First-principles data

Formula; Case; Method; Remark; Arrhenius activation energy of molecular desorption (250 °C) [eV]; Log10 of the rate constant of molecular desorption in s⁻¹ (150 °C); Log10 of the rate constant of molecular desorption in s⁻¹ (250 °C); Log10 of the rate constant of molecular desorption in s⁻¹ (350 °C)
OH-terminated amorphous Al2O3 (7.2 OH nm⁻²); "Mo(CO)6 adsorbed on a full inhibitor layer of pyridine (bound by pyridine → pyridine*; 0.9 per nm²), 1.11 nm² cell"; transition-state theory on rev-vdW-DF2//r2SCAN+rVV10; "not checked against measurements; one patch of a glass that a learned potential made; the slab has a lower form; with estimated vibrations"; 0.59; 9.4; 10.8; 11.7